First-principles data

TiSi2 (Fddd), isolated [001] nanowire with a diameter of 0.56 nm, made, with a the shortest axis and c the longest, 15 atoms per repeat, as Ti5Si10, 300 K, current along the wire; r²SCAN (remark: not checked against measurements; partly reconstructed from the ideal cut; magnetic here, unlike the bulk, perhaps spuriously; gapped, so only thermal carriers conduct and the value is very unsure); ballistic conductance: 0.0258 G₀; Sharvin conductance per unit cross section GSh/A: 0.0081 ×10¹⁵ S/m²; ballistic G/A as a fraction of the bulk value: 0.0152; conductivity ratio σ/σ_bulk assuming equal, constant relaxation times: 0.0027
TaAs (I41md), free-standing 0.8 nm diameter [110] nanowire, 14 atoms per repeat, as Ta7As7, 300 K, current along the wire; RPBE on rescaled r²SCAN geometries (remark: not checked against measurements; partly reconstructed from the ideal cut; very sensitive to the Fermi level); ballistic conductance: 0.902 G₀; Sharvin conductance per unit cross section GSh/A: 0.137 ×10¹⁵ S/m²; ballistic G/A as a fraction of the bulk value: 3.15; conductivity ratio σ/σ_bulk assuming equal, constant relaxation times: 2.64
W (Im-3m), isolated [100] nanowire with a diameter of 1.7 nm, made, 45 atoms per repeat, 300 K, current along the wire; PBEsol on rescaled r²SCAN geometries (remark: not checked against measurements; the k-mesh may miscount a channel); ballistic conductance: 28.2 G₀; Sharvin conductance per unit cross section GSh/A: 0.975 ×10¹⁵ S/m²; ballistic G/A as a fraction of the bulk value: 0.985; conductivity ratio σ/σ_bulk assuming equal, constant relaxation times: 0.540
NiSi (Pnma), isolated [100] nanowire with a diameter of 1.09 nm, made, 40 atoms per repeat, as Ni20Si20, 300 K, current along the wire; RPBE on rescaled r²SCAN geometries (remark: not checked against measurements; partly reconstructed from the ideal cut); ballistic conductance: 3.98 G₀; Sharvin conductance per unit cross section GSh/A: 0.322 ×10¹⁵ S/m²; ballistic G/A as a fraction of the bulk value: 0.505; conductivity ratio σ/σ_bulk assuming equal, constant relaxation times: 0.210